At the r²SCAN+D3(BJ) level, a neutral As vacancy defect (site 3 of 4) in As8Te3 (C2/m) (33-atom cell, Te-rich) shows a defect formation energy of 0.27 eV.